Calculated properties

* ordered Hf$_{0.5}$Zr$_{0.5}$O$_{2}$ [P$\bar{1}$], W replacing Zr (W$_\text{Zr}$), an ordered alloy: DD-RSH-CAM nearest-neighbor W-O distance (charge state -1) 2.05 Å, distance of the W atom from the lattice site, charge -1 0.10 Å, nearest-neighbor W-O distance (charge state -2) 2.02 Å, distance of the W atom from the lattice site, charge -2 0.22 Å
* YAG (Y$_{3}$Al$_{5}$O$_{12}$), W interstitial (W$_\text{i}$): DFT (r2SCAN) nearest-neighbor W-O distance (charge state +6) 1.79 Å, nearest-neighbor W-O distance (charge state +5) 1.85 Å, nearest-neighbor W-O distance (charge state +4) 1.90 Å, nearest-neighbor W-O distance (charge state +1) 2.09 Å, nearest-neighbor W-O distance (charge state 0) 2.15 Å
* Pb2ZrTiO6 [R3m], interstitial W: DD-RSH-CAM (remark: this charge state isn't settled) nearest-neighbor W-O distance (charge state +6) 1.84 Å, nearest-neighbor W-O distance (charge state +4) 1.84 Å, nearest-neighbor W-O distance (charge state +3) 1.97 Å, nearest-neighbor W-O distance (charge state +2) 2.02 Å, nearest-neighbor W-O distance (charge state +1) 2.07 Å, nearest-neighbor W-O distance (charge state -2) 2.12 Å
* rutile GeO2 [P42/mnm], interstitial W: hybrid DFT (HSE06) (remark: this charge state isn't settled) nearest-neighbor W-O distance (charge state +3) 1.88 Å, nearest-neighbor W-O distance (charge state +2) 1.95 Å
* rutile (TiO$_{2}$), W interstitial (W$_\text{i}$): hybrid DFT (HSE06) (remark: this charge state isn't settled) nearest-neighbor W-O distance (charge state +1) 2.02 Å, nearest-neighbor W-O distance (charge state 0) 2.01 Å
* zinc indium gallium oxide ZnInGaO$_{4}$ [R3m], W replacing In (W$_\text{In}$): hybrid DFT (HSE06) nearest-neighbor W-O distance (charge state +3) 1.88 Å, distance of the W atom from the lattice site, charge +3 0.11 Å, nearest-neighbor W-O distance (charge state +2) 1.94 Å, distance of the W atom from the lattice site, charge +2 0.05 Å, nearest-neighbor W-O distance (charge state +1) 2.03 Å, distance of the W atom from the lattice site, charge +1 0.02 Å
* ferroelectric orthorhombic ZrO$_{2}$, W interstitial (W$_\text{i}$): DFT (r2SCAN) (remark: this charge state isn't settled) nearest-neighbor W-O distance (charge state +6) 1.86 Å, nearest-neighbor W-O distance (charge state +5) 1.86 Å, nearest-neighbor W-O distance (charge state +4) 1.93 Å, nearest-neighbor W-O distance (charge state +2) 2.05 Å, nearest-neighbor W-O distance (charge state +1) 2.08 Å, nearest-neighbor W-O distance (charge state 0) 2.08 Å
* tetragonal BaTiO3 [P4mm], W on Ti's site: DD-RSH-CAM (remark: the perfect host is probably unstable at 0 K) nearest-neighbor W-O distance (charge state +2) 1.81 Å, distance of the W atom from the lattice site, charge +2 0.08 Å, nearest-neighbor W-O distance (charge state +1) 1.87 Å, distance of the W atom from the lattice site, charge +1 0.15 Å, nearest-neighbor W-O distance (charge state 0) 1.86 Å, distance of the W atom from the lattice site, charge 0 0.16 Å
* t-HfO$_{2}$, W replacing Hf (W$_\text{Hf}$): hybrid DFT (HSE06) (remark: this charge state isn't settled) nearest-neighbor W-O distance (charge state +2) 1.82 Å, distance of the W atom from the lattice site, charge +2 0.20 Å, nearest-neighbor W-O distance (charge state +1) 1.87 Å, distance of the W atom from the lattice site, charge +1 0.17 Å, nearest-neighbor W-O distance (charge state 0) 2.02 Å, distance of the W atom from the lattice site, charge 0 0.01 Å
* rhombohedral LiNbO$_{3}$ [R3c], W replacing Li (W$_\text{Li}$): DFT (r2SCAN) nearest-neighbor W-O distance (charge state +5) 1.84 Å, distance of the W atom from the lattice site, charge +5 0.08 Å, nearest-neighbor W-O distance (charge state +4) 1.85 Å, distance of the W atom from the lattice site, charge +4 0.10 Å, nearest-neighbor W-O distance (charge state -1) 2.09 Å, distance of the W atom from the lattice site, charge -1 0.39 Å
* LiNbO3-type LiTaO$_{3}$, W interstitial (W$_\text{i}$): hybrid DFT (HSE06) nearest-neighbor W-O distance (charge state +1) 2.10 Å, nearest-neighbor W-O distance (charge state 0) 2.14 Å
* A-type La$_{2}$O$_{3}$, W interstitial (W$_\text{i}$): DFT (r2SCAN) nearest-neighbor W-O distance (charge state +6) 1.93 Å, nearest-neighbor W-O distance (charge state +4) 2.09 Å, nearest-neighbor W-O distance (charge state +2) 2.20 Å, nearest-neighbor W-O distance (charge state +1) 2.24 Å, nearest-neighbor W-O distance (charge state 0) 2.25 Å
* bixbyite In2O3 [Ia-3], W on In's site, on the 24d site with 6 O neighbours at a mean 2.19 Å: hybrid DFT (HSE06) (remark: this charge state isn't settled) nearest-neighbor W-O distance (charge state +3) 1.86 Å, distance of the W atom from the lattice site, charge +3 0.05 Å, nearest-neighbor W-O distance (charge state +2) 1.92 Å, distance of the W atom from the lattice site, charge +2 0.03 Å
* rutile SnO$_{2}$ [P4$_{2}$/mnm], W replacing Sn (W$_\text{Sn}$): hybrid DFT (HSE06) nearest-neighbor W-O distance (charge state +2) 1.91 Å, distance of the W atom from the lattice site, charge +2 0.00 Å, nearest-neighbor W-O distance (charge state +1) 1.95 Å, distance of the W atom from the lattice site, charge +1 0.01 Å
* beta-Ga2O3 [C2/m], interstitial W: hybrid DFT (HSE06) (remark: this charge state isn't settled) nearest-neighbor W-O distance (charge state +6) 1.77 Å, nearest-neighbor W-O distance (charge state +5) 1.94 Å, nearest-neighbor W-O distance (charge state +4) 1.99 Å, nearest-neighbor W-O distance (charge state +3) 1.99 Å, nearest-neighbor W-O distance (charge state +2) 1.99 Å
* alpha-Al$_{2}$O$_{3}$ [R$\bar{3}$c], W replacing Al (W$_\text{Al}$): hybrid DFT (HSE06) (remark: this charge state isn't settled) nearest-neighbor W-O distance (charge state -4) 2.08 Å, distance of the W atom from the lattice site, charge -4 0.34 Å
* cubic SrTiO$_{3}$ [Pm$\bar{3}$m], W interstitial (W$_\text{i}$): DFT (r2SCAN) nearest-neighbor W-O distance (charge state +6) 1.79 Å, nearest-neighbor W-O distance (charge state +5) 1.88 Å, nearest-neighbor W-O distance (charge state +4) 1.91 Å, nearest-neighbor W-O distance (charge state 0) 2.08 Å
* paratellurite (TeO$_{2}$), W replacing Te (W$_\text{Te}$): DFT (r2SCAN) nearest-neighbor W-O distance (charge state +2) 1.74 Å, distance of the W atom from the lattice site, charge +2 0.12 Å, nearest-neighbor W-O distance (charge state 0) 1.73 Å, distance of the W atom from the lattice site, charge 0 0.17 Å
* ceria (CeO$_{2}$), W replacing Ce (W$_\text{Ce}$): DFT (r2SCAN) (remark: this charge state isn't settled) nearest-neighbor W-O distance (charge state +3) 1.84 Å, distance of the W atom from the lattice site, charge +3 0.15 Å